DFT results

[vdW-DF-C09] Al₃Pt₂ [P3̄m1], +3% biaxial strain in the (0001) plane: volume = 17 Å³/atom